DFT results

- Ba3Nb2SnO9 (P-3m1): PBEsol D(E) averaged from about 0.4 eV below to about 0.4 eV above EF 0.282 states/eV per atom
- C9H5F3MoO3 (P1), at 4 GPa: r2SCAN+D3(BJ)-ATM (remark: doubtful) me* 7.30 m0
- carbon diselenide (CSe2) (#64), at 3 GPa: PBEsol+D3 directionally averaged hole effective mass (harmonic mean) 0.426 m0
- SnIn2S (#122), +4.5% biaxial strain parallel to (001), zero out-of-plane strain: GAM strain-induced change in total energy 23.82 meV atom⁻¹, average in-plane normal stress (+ tensile, − compressive) 2.243 GPa